{"compound": "V2ZrCaO8", "space_group": "I-4m2", "system": "(100) facet, film 10.5 angstroms in thickness", "method": "LDA+U", "remark": "doubtful: it includes the strain energy of another functional's geometry", "γ_surf [J/m^2]": 0.69}
{"compound": "Tl2Cr2PbO8", "space_group": "R-3m", "system": "neutral Cr vacancy, 26-atom cell, from the pure elements", "method": "r2SCAN", "remark": "doubtful", "defect formation enthalpy ΔH_f [eV]": 11.01}